First-principles data

PBE0-D3(BJ) predicts that gaseous ZnH(NEt2) has a Zn-H distance (centre to ligand) of 1.505 Å, a Zn-N distance (centre to ligand) of 1.813 Å, an intrinsic atomic orbital charge on the central Zn of 1.17 e and a Bader charge on the central Zn of 0.87 e.

ωB97X-D3(BJ) gives gaseous ZnH(vinyl) (name: hydrido(vinyl)zinc) a Zn-H distance (center to ligand) of 1.538 Å, a Zn-C distance (center to ligand) of 1.929 Å and a C-Zn-H angle of 179 degrees.

PBE0-D3(BJ) gives gaseous [ZnH(NH2)]2 a Zn-H distance (centre to ligand) of 1.536 Å, a Zn-N distance (centre to ligand) of 2.019 Å, an intrinsic atomic orbital charge on the central Zn of 1.22 e, a Bader charge on the central Zn of 0.93 e and a distance between the two central atoms of 2.926 Å.

ωB97X-D3(BJ) gives gas-phase ligand exchange between ZnCl2 and Si2H6 to form ZnHCl and SiH3SiH2Cl a Zn-H distance (new bond in the first product) of 1.52 Å, a Zn-H Mayer bond order (new bond in the first product) of 0.96, a Hirshfeld charge on the Zn in the first product of 0.45 e, a Si-Cl distance (new bond in the second product) of 2.06 Å, a Si-Cl Mayer bond order (new bond in the second product) of 1.11 and a Hirshfeld charge on the Si at the reaction site in the second product of 0.25 e.